DFT results

At the r²SCAN level, a neutral Y vacancy in YMn2Ge2 in I4/mmm (25-atom cell, from the pure elements) shows an E$_f$ of 4.1 eV.
According to HISS, a two-dimensional (2D) nanosheet of Al1 Cl6 Co1 has an EA of 4.9 eV.
According to r²SCAN, a germanium dopant on a carbon site in C2 P1 Se1 Ti4 in P$\bar{6}$m2 (1/8 substitution) has an average DOS within approximately ±0.4 eV of the Fermi level of 0.419 states/eV per atom.
At the MACE-MPA-0 (machine-learned potential) level, Cr1 N5 Nb2 Ta2 in I4mm (remark: not the ground state) shows a bulk modulus of 286 GPa.
According to GGA-PBEsol, C1 Ir1 V2 in R3m has a cell volume per atom of 11 A^3/atom.
At the DFT-LDA level, the (010) surface plane of Ag2 S2 Se1 Te1 in Cmc2$_1$ (film 12.6 angstroms in thickness) shows an ionization potential of 5.7 eV.
At the HSE03 level, the (110) surface of Pd2Bi in Cmc21 (10.1 Å film) shows a workfunction of 4.3 eV.
According to r2SCAN+rVV10, a neutral missing germanium atom (next to 2 Co, 2 Ge, 2 Ni and 5 Si) in Co2 Ge5 Ni2 Si3 in Cm (36-atom cell, chemical potentials of the pure elements) (remark: doubtful: it includes the strain energy of another functional's geometry) has an E$_f$ of 1.4 eV.
At the HSE level, a (010) thin film of Ag1 Ca6 Pd5 (thickness ≈ 15 Å, indexed as {110} in the underlying cubic cell, Sr substituted for the outermost Ca) shows an average DOS within approximately ±0.2 eV of the Fermi level of 0.288 states/eV per atom.
According to HSE, the (110) surface plane of Al1 Co2 Mo1 in Fm$\bar{3}$m (film 6.2 angstroms in thickness) has an average DOS within approximately ±0.2 eV of the Fermi level of 0.474 states/eV per atom, a degree of spin polarisation around E$_F$ of -7.04 % and a highest spin magnetic moment among all atomic sites of 1.805 Bohr magnetons.
At the BEEF-vdW level, C1 Ge13 in I$\bar{4}$m2 shows an average DOS within approximately ±0.4 eV of the Fermi level of 0.086 states/eV per atom.
According to GGA-PBEsol, the (010) surface plane of Cr5 Mn1 Rh6 in Cmmm (film 11.3 angstroms in thickness) (remark: not the ground state; doubtful) has an average nearest-neighbour interatomic distance of 2.551 Å, a slab thickness between the outermost nuclei of 9.452 Å and a smallest interatomic separation of 2.517 Å.